An O atom (bonded to 1 Ti at 1.94 Å and 2 Hf at 2.02 to 2.29 Å; 5.2 Å from the defect's centre; 2.0 Å into the monoclinic HfO2(010) from the electrode's outer plane) at an O vacancy (4.3 Å into the monoclinic HfO2(010) from the electrode's outer plane) in a stack of TiN(001)/m-HfO2(010)/TiN(001) (+3.7 O/nm²) was studied in r²SCAN ΔSCF (remark: atoms' shifts narrowly missed their lab check; one small model of the interface; includes a wider rearrangement of the stack; the shift's zero is unsure by a few tenths of an eV), where its O 1s binding energy shift referenced to the average in defect-free monoclinic HfO2(010) at 3–5.5 Å from the metal equals -0.57 eV.
Within HSE06 ΔSCF, an O atom (bonded to 3 Si at 1.77 to 1.96 Å; 2.0 Å from the defect's centre; 1.0 Å into the amorphous SiO2 from the Si/SiO2 interface at the channel's upper face) at a Si dangling bond (backed by three Si, a centre of the Pb family) (charge +1; 0.5 Å into the Si from the Si/SiO2 interface at the channel's upper face) in a stack of HfO2/SiO2 on Si(110) (remark: atoms' shifts narrowly missed their lab check; one small model of the interface) is found to have an O 1s binding energy shift with respect to the same atom without the defect of 1.65 eV.